First-principles data

Compound; Space group; System; Functional; Quadrupole coupling eQVzz/h of ⁶⁹Ga [MHz]; Net spin on the atom (in its Voronoi cell) [electrons]
wurtzite GaN; P63mc; Ni on Ga's site, charge 0, spin 3/2, about C3v symmetry, nucleus: Ga with 4 N at 1.95 Å, 5.51 Å from the atom with the most spin, mean of 3 alike; DD-PBE0 on HSE06 geometries; 2.06; 0.000